Relaxed structures from a DFT study of Ti2AlN (P63/mmc); MAX-phase structure, in shear on (10-10) along [-12-10]

They can include metastable forms, forms that only their symmetry keeps from distorting, and reference structures, such as a clean host or a free molecule. Many lattices were held, and may come from another functional.

The crystal (Ti2AlN), relaxed in r2SCAN with its shear strain held at 1.4% and its other strains free:
{"group": "P2_1/m", "cell": {"a": 2.959, "b": 13.615, "c": 2.976, "beta": 119.39}, "sites": [["Al", "2e", 0.1669, 0.25, 0.3285], ["N", "2b", 0.5, 0, 0], ["Ti", "4f", 0.1666, 0.5856, 0.3337]]}

The crystal (Ti2AlN), relaxed in r2SCAN with its shear strain held at 3.5% and its other strains free:
{"group": "P2_1/m", "cell": {"a": 2.934, "b": 13.612, "c": 2.976, "beta": 118.45}, "sites": [["Al", "2e", 0.1684, 0.25, 0.3217], ["N", "2b", 0.5, 0, 0], ["Ti", "4f", 0.1663, 0.5856, 0.3344]]}

The crystal (Ti2AlN), relaxed in r2SCAN with its shear strain held at 7% and its other strains free:
{"group": "P2_1/m", "cell": {"a": 2.899, "b": 13.597, "c": 2.975, "beta": 116.8}, "sites": [["Al", "2e", 0.3268, 0.75, 0.6886], ["N", "2a", 0, 0, 0], ["Ti", "4f", 0.3347, 0.0856, 0.6646]]}

The crystal (Ti2AlN), relaxed in r2SCAN with its shear strain held at 10.5% and its other strains free:
{"group": "P2_1/m", "cell": {"a": 2.871, "b": 13.575, "c": 2.972, "beta": 115.04}, "sites": [["Al", "2e", 0.3194, 0.75, 0.6987], ["N", "2a", 0, 0, 0], ["Ti", "4f", 0.3364, 0.0855, 0.6643]]}

The crystal (Ti2AlN), relaxed in r2SCAN with its shear strain held at 14% and its other strains free:
{"group": "P2_1/m", "cell": {"a": 2.848, "b": 13.549, "c": 2.965, "beta": 113.2}, "sites": [["Al", "2e", 0.1917, 0.25, 0.7912], ["N", "2d", 0.5, 0, 0.5], ["Ti", "4f", 0.1609, 0.5856, 0.8358]]}

The crystal (Ti2AlN), relaxed in r2SCAN with its shear strain held at 17.5% and its other strains free:
{"group": "P2_1/m", "cell": {"a": 2.83, "b": 13.519, "c": 2.958, "beta": 111.31}, "sites": [["Al", "2e", 0.207, 0.25, 0.7808], ["N", "2d", 0.5, 0, 0.5], ["Ti", "4f", 0.1581, 0.5858, 0.8358]]}

The crystal (Ti2AlN), relaxed in r2SCAN with its shear strain held at 21% and its other strains free:
{"group": "P2_1/m", "cell": {"a": 2.815, "b": 13.502, "c": 2.947, "beta": 109.34}, "sites": [["Al", "2e", 0.2245, 0.25, 0.2683], ["N", "2b", 0.5, 0, 0], ["Ti", "4f", 0.1549, 0.5862, 0.3353]]}

The crystal (Ti2AlN), relaxed in r2SCAN with its shear strain held at 28% and its other strains free:
{"group": "P2_1/m", "cell": {"a": 2.795, "b": 13.49, "c": 2.896, "beta": 105.06}, "sites": [["Al", "2e", 0.2962, 0.25, 0.721], ["N", "2d", 0.5, 0, 0.5], ["Ti", "4f", 0.1411, 0.5882, 0.8289]]}

The crystal (Ti2AlN), relaxed in r2SCAN with its shear strain held at 26.25% and its other strains free:
{"group": "P2_1/m", "cell": {"a": 2.799, "b": 13.494, "c": 2.913, "beta": 106.18}, "sites": [["Al", "2e", 0.2673, 0.25, 0.2399], ["N", "2b", 0.5, 0, 0], ["Ti", "4f", 0.1468, 0.5876, 0.3322]]}

The crystal (Ti2AlN), relaxed in r2SCAN with its shear strain held at 24.5% and its other strains free:
{"group": "P2_1/m", "cell": {"a": 2.804, "b": 13.487, "c": 2.926, "beta": 107.25}, "sites": [["Al", "2e", 0.2526, 0.25, 0.2507], ["N", "2b", 0.5, 0, 0], ["Ti", "4f", 0.1491, 0.5871, 0.3328]]}

The crystal (Ti2AlN), relaxed in PBEsol with its shear strain held at 1.4% and its other strains free:
{"group": "P2_1/m", "cell": {"a": 2.947, "b": 13.54, "c": 2.964, "beta": 119.39}, "sites": [["Al", "2e", 0.3331, 0.75, 0.6717], ["N", "2a", 0, 0, 0], ["Ti", "4f", 0.3334, 0.0849, 0.6659]]}

The crystal (Ti2AlN), relaxed in PBEsol with its shear strain held at 3.5% and its other strains free:
{"group": "P2_1/m", "cell": {"a": 2.922, "b": 13.536, "c": 2.964, "beta": 118.45}, "sites": [["Al", "2e", 0.3318, 0.75, 0.6792], ["N", "2a", 0, 0, 0], ["Ti", "4f", 0.3336, 0.0849, 0.6645]]}

The crystal (Ti2AlN), relaxed in PBEsol with its shear strain held at 7% and its other strains free:
{"group": "P2_1/m", "cell": {"a": 2.888, "b": 13.517, "c": 2.963, "beta": 116.8}, "sites": [["Al", "2e", 0.3272, 0.75, 0.6908], ["N", "2a", 0, 0, 0], ["Ti", "4f", 0.3346, 0.0849, 0.6625]]}

The crystal (Ti2AlN), relaxed in PBEsol with its shear strain held at 10.5% and its other strains free:
{"group": "P2_1/m", "cell": {"a": 2.86, "b": 13.491, "c": 2.96, "beta": 115.04}, "sites": [["Al", "2e", 0.3195, 0.75, 0.7015], ["N", "2a", 0, 0, 0], ["Ti", "4f", 0.3363, 0.0848, 0.661]]}

The crystal (Ti2AlN), relaxed in PBEsol with its shear strain held at 14% and its other strains free:
{"group": "P2_1/m", "cell": {"a": 2.836, "b": 13.459, "c": 2.956, "beta": 113.22}, "sites": [["Al", "2e", 0.1916, 0.25, 0.788], ["N", "2d", 0.5, 0, 0.5], ["Ti", "4f", 0.1613, 0.5848, 0.84]]}

The crystal (Ti2AlN), relaxed in PBEsol with its shear strain held at 17.5% and its other strains free:
{"group": "P2_1/m", "cell": {"a": 2.818, "b": 13.437, "c": 2.948, "beta": 111.32}, "sites": [["Al", "2e", 0.294, 0.75, 0.7221], ["N", "2a", 0, 0, 0], ["Ti", "4f", 0.3419, 0.0849, 0.6598]]}

The crystal (Ti2AlN), relaxed in PBEsol with its shear strain held at 21% and its other strains free:
{"group": "P2_1/m", "cell": {"a": 2.802, "b": 13.415, "c": 2.936, "beta": 109.36}, "sites": [["Al", "2e", 0.276, 0.75, 0.735], ["N", "2a", 0, 0, 0], ["Ti", "4f", 0.3456, 0.0854, 0.6598]]}

The crystal (Ti2AlN), relaxed in PBEsol with its shear strain held at 28% and its other strains free:
{"group": "P2_1/m", "cell": {"a": 2.779, "b": 13.414, "c": 2.878, "beta": 105.02}, "sites": [["Al", "2e", 0.2011, 0.75, 0.7949], ["N", "2a", 0, 0, 0], ["Ti", "4f", 0.3541, 0.0871, 0.6575]]}

The crystal (Ti2AlN), relaxed in PBEsol with its shear strain held at 26.25% and its other strains free:
{"group": "P2_1/m", "cell": {"a": 2.785, "b": 13.405, "c": 2.9, "beta": 106.18}, "sites": [["Al", "2e", 0.2317, 0.75, 0.7686], ["N", "2a", 0, 0, 0], ["Ti", "4f", 0.352, 0.0866, 0.6589]]}

The crystal (Ti2AlN), relaxed in PBEsol with its shear strain held at 24.5% and its other strains free:
{"group": "P2_1/m", "cell": {"a": 2.79, "b": 13.406, "c": 2.914, "beta": 107.26}, "sites": [["Al", "2e", 0.2488, 0.75, 0.7564], ["N", "2a", 0, 0, 0], ["Ti", "4f", 0.3494, 0.0861, 0.659]]}

The crystal (Ti2AlN), relaxed in RPBE with its shear strain held at 1.4% and its other strains free:
{"group": "P2_1/m", "cell": {"a": 2.994, "b": 13.736, "c": 3.012, "beta": 119.39}, "sites": [["Al", "2e", 0.1669, 0.25, 0.8289], ["N", "2d", 0.5, 0, 0.5], ["Ti", "4f", 0.1666, 0.5852, 0.8336]]}

The crystal (Ti2AlN), relaxed in RPBE with its shear strain held at 3.5% and its other strains free:
{"group": "P2_1/m", "cell": {"a": 2.97, "b": 13.731, "c": 3.012, "beta": 118.44}, "sites": [["Al", "2e", 0.3317, 0.75, 0.1771], ["N", "2c", 0, 0, 0.5], ["Ti", "4f", 0.3337, 0.0852, 0.1657]]}

The crystal (Ti2AlN), relaxed in RPBE with its shear strain held at 7% and its other strains free:
{"group": "P2_1/m", "cell": {"a": 2.935, "b": 13.714, "c": 3.011, "beta": 116.8}, "sites": [["Al", "2e", 0.1725, 0.25, 0.8128], ["N", "2d", 0.5, 0, 0.5], ["Ti", "4f", 0.1653, 0.5852, 0.8354]]}

The crystal (Ti2AlN), relaxed in RPBE with its shear strain held at 10.5% and its other strains free:
{"group": "P2_1/m", "cell": {"a": 2.907, "b": 13.688, "c": 3.009, "beta": 115.05}, "sites": [["Al", "2e", 0.1799, 0.25, 0.803], ["N", "2d", 0.5, 0, 0.5], ["Ti", "4f", 0.1636, 0.5851, 0.836]]}

The crystal (Ti2AlN), relaxed in RPBE with its shear strain held at 14% and its other strains free:
{"group": "P2_1/m", "cell": {"a": 2.883, "b": 13.659, "c": 3.006, "beta": 113.24}, "sites": [["Al", "2e", 0.1899, 0.25, 0.7938], ["N", "2d", 0.5, 0, 0.5], ["Ti", "4f", 0.1612, 0.5851, 0.8361]]}

The crystal (Ti2AlN), relaxed in RPBE with its shear strain held at 17.5% and its other strains free:
{"group": "P2_1/m", "cell": {"a": 2.866, "b": 13.633, "c": 3.0, "beta": 111.36}, "sites": [["Al", "2e", 0.2028, 0.25, 0.785], ["N", "2d", 0.5, 0, 0.5], ["Ti", "4f", 0.1582, 0.5852, 0.8355]]}

The crystal (Ti2AlN), relaxed in RPBE with its shear strain held at 21% and its other strains free:
{"group": "P2_1/m", "cell": {"a": 2.851, "b": 13.606, "c": 2.993, "beta": 109.43}, "sites": [["Al", "2e", 0.2181, 0.25, 0.7747], ["N", "2d", 0.5, 0, 0.5], ["Ti", "4f", 0.1547, 0.5857, 0.834]]}

The crystal (Ti2AlN), relaxed in RPBE with its shear strain held at 28% and its other strains free:
{"group": "P2_1/m", "cell": {"a": 2.848, "b": 13.56, "c": 2.978, "beta": 105.45}, "sites": [["Al", "2e", 0.308, 0.25, 0.7706], ["N", "2d", 0.5, 0, 0.5], ["Ti", "4f", 0.1108, 0.5885, 0.7854]]}

The crystal (Ti2AlN), relaxed in RPBE with its shear strain held at 26.25% and its other strains free:
{"group": "P2_1/m", "cell": {"a": 2.837, "b": 13.584, "c": 2.966, "beta": 106.34}, "sites": [["Al", "2e", 0.2602, 0.25, 0.752], ["N", "2d", 0.5, 0, 0.5], ["Ti", "4f", 0.1434, 0.587, 0.8273]]}

The crystal (Ti2AlN), relaxed in RPBE with its shear strain held at 24.5% and its other strains free:
{"group": "P2_1/m", "cell": {"a": 2.842, "b": 13.588, "c": 2.977, "beta": 107.39}, "sites": [["Al", "2e", 0.2453, 0.25, 0.7618], ["N", "2d", 0.5, 0, 0.5], ["Ti", "4f", 0.1467, 0.5865, 0.8287]]}
